DFT results

## reaction AlF2Cl(g) + e⁻ → AlFCl⁺(g) + F⁻(g) + e⁻
ωB97M-V//ωB97X-D3(BJ) results
remark: not checked against measurements
thermochemical threshold E_th(0 K): 11.41 eV

## cleavage of hydrogen from surface-bound SiH3CH2CHCH2, with SiH2CH2CHCH2 and H both staying adsorbed, on NiSi2(111) terminated by silicon
rev-vdW-DF2 results
Si-H separation at the saddle point for the dissociating bond: 1.82 Å
absolute value of the transition-state imaginary frequency, frozen slab: 635 cm^-1
transition-state net Bader charge of the adsorbate: -1.37 e
ZPE correction to the forward barrier: -0.08 eV

## Pt2Al3 (P-3m1), Pt–Al vacancy pair
PBEsol + transition-state theory with r2SCAN vibrations results
remark: the same calculation in r2SCAN missed its lab check on diffusion in compounds; a lower path may exist; an unusually large prefactor, for which the harmonic approximation is untested
log10 D_d ∥ c (defect diffusivity in cm²/s, T = 300 °C): -18.8

## m-ZrO2, La_Zr–H_i complex, C1-symmetric defect with net charge -2
PBEsol at r2SCAN's lattice results
average H–Zr bond length (2 bonds of the defect H, 72-site supercell, single k-point): 2.101 Å

## amorphous SiO2 surface with an OH density of 4.1 nm⁻², dimethylbis(methylcyclopentadienyl)hafnium adsorbed on a full inhibitor layer of (dimethylamino)trimethylsilane (bound by SiMe3(NMe2) + H* → SiC3H9* + C2H7N; 2.8 per nm²), less one molecule per cell,, slab cell with a surface area of 1.45 nm²
transition-state theory on optB88-vdW//r2SCAN+rVV10 results
remark: not checked against measurements; one patch of a glass that a learned potential made; the slab has a lower form; with estimated vibrations
activation energy for molecular desorption from the Arrhenius equation at 250 °C: 1.01 eV
common logarithm of k_des in s⁻¹ for the molecularly adsorbed species leaving intact at 150 °C: 6.3
common logarithm of k_des in s⁻¹ for the molecularly adsorbed species leaving intact at 250 °C: 8.6
common logarithm of k_des in s⁻¹ for the molecularly adsorbed species leaving intact at 350 °C: 10.2

## monoclinic HfO2 (P21/c), interstitial H next to interstitial N, net spin 1 μB at charge +3 and 0 μB at charge +2, in a metastable form at charge +2
DD-r2SCAN results
remark: the pair isn't bound at some charges
configuration coordinate displacement ΔQ for the +3/+2 transition: 3.52 amu^½ Å
largest atomic displacement between the +3 and +2 charge states: 0.40 Å

## amorphous InGaZnO4 (quenching rate = 3 K/ps) with one O atom replaced by F
HISS results
remark: a learned potential made the glass; not checked against measurements
standard deviation σ of the site-resolved reaction energies for filling oxygen vacancies of charge 0 from ½F2 to give defects of charge +1 with the Fermi level at the bottom of the conduction band: 0.44 eV
standard deviation σ of the site-resolved reaction energies for filling oxygen vacancies of charge +2 from ½F2 to give defects of charge +1 with the Fermi level at the bottom of the conduction band: 0.78 eV

## HfVSi (P4/nmm), r²SCAN geometry
LAK results
a-axis ρ₀λ figure of merit in the constant-mean-free-path approximation: 13.3 ×10⁻¹⁶ Ω m²
c-axis ρ₀λ figure of merit in the constant-mean-free-path approximation: 30.5 ×10⁻¹⁶ Ω m²
ρ·λ (constant-MFP model, with ρ taken as 3/Tr σ): 16.4 ×10⁻¹⁶ Ω m²

## gaseous MeOCH2CH2OMe, name: 1,2-dimethoxyethane
ωB97X-D3(BJ) results
zero-point vibrational energy: 3.877 eV

## amorphous In-Ga-O with In:Ga = 1:1, O atom (neighbours Ga at 1.93 Å (which has 4 O), In at 2.08 Å (5 O), In at 2.22 Å (6 O), In at 2.32 Å (6 O); 2.05 Å from the defect) at an O vacancy (charge +2; the missing O was bonded to 4 In; nearest metals In at 2.1 Å, In at 2.2 Å, In at 2.5 Å, In at 2.7 Å and Ga at 3.7 Å), spectral broadening 1 eV, measured ZnO peak used as the energy calibration standard
r2SCAN with a full core hole results
remark: not checked against measurements; a learned potential made the glass
peak absorption cross section at the oxygen K edge (1st peak out of 3): 1.33 Mb
O K-edge XANES peak height (absolute cross section, 2nd of 3 peaks): 0.79 Mb
oxygen K-edge X-ray absorption cross section at peak 3 of 3: 0.39 Mb

## 4H-SiC, La_Si, 4H polytype, quasicubic silicon site, -1 charge state
HSE06 results
remark: from a small supercell, whose images affect the defect strongly
on-site force constant of La along the softest direction: 20.1 eV/Å²
middle eigenvalue of the on-site force-constant matrix of La: 20.1 eV/Å²
on-site force constant of La along the stiffest direction: 21.0 eV/Å²

## clean Si(100)-p(2×2) with buckled dimers, surface Si atom (bonded to H and 3 Si; 0.2 Å below the adsorbate-free surface's top heavy atom) beside reacted HBr (split into Br (on Si) and H (on Si)), at a coverage of 0.85/nm²
PBEsol ΔSCF on r2SCAN+rVV10 geometries results
remark: its lab check passed, but had no case like this; other products may be lower
silicon 2p3/2 ionisation energy referred to the adsorbate-free surface's vacuum level after calibration against a single measured line: 104.63 eV
Si 2p3/2 binding energy shift relative to the substrate peak: 0.29 eV